When the noncentrosymmetric orthorhombic Pca2₁ polymorph of ZrO₂ (epitaxially strained to the (111) plane of the polar phase at 0% biaxial strain, in its own lowest-energy orientation) is calculated with r²SCAN+rVV10, the volume per cation site is 33.89 Å^3 and the mean biaxial stress (tension positive) is -0.1 GPa.